DFT results

1. Cs$_{2}$NaZnF$_{6}$ (space group Fm$\bar{3}$m, no. 225), +1% (111) biaxial strain: PET-OMAD-S (machine-learned potential) volume 16.4 Å³/atom
2. Sc$_{4}$PtPd$_{2}$Zn (space group R$\bar{3}$m, no. 166): DFT (LDA) density of states within about 0.2 eV of the Fermi level 0.804 states/eV per atom